Simulation summary

The (100) surface of Ta2AsP (Imm2) (10.1 Å film) was studied in DFT (PBEsol), where its mean nearest-neighbour distance equals 2.490 Å, its geometric slab thickness excluding atomic radii equals 8.777 Å and its minimum interatomic distance equals 2.362 Å.
The (001) surface of rock-salt HfC (Fm-3m) (4.7 Å film) was studied in DFT (PBE), where its mean nearest-neighbour distance equals 2.211 Å, its geometric slab thickness excluding atomic radii equals 2.242 Å and its minimum interatomic distance equals 2.211 Å.